First-principles data

When a neutral In-on-Sb antisite defect (site 4 of 4) in orthorhombic AlIn5As2Sb4 (Pmm2) (cell size N_atoms = 24) is calculated with r2SCAN, the electronic density of states near the Fermi level (within about 0.4 eV) is 0.386 states/eV per atom.